First-principles data

CdMgSSe (space group P3m1), ε$_{biax}$ = +3% in the (0001) plane
functional: r²SCAN
lattice constant a: 4.313 Å
lattice constant c: 19.81 Å
density: 3.867 g/cm³
mean distance to the nearest neighbour: 2.576 Å
shortest distance from Mg to its first shell of neighbours: 2.555 Å
longest distance from Mg to its first shell of neighbours: 2.598 Å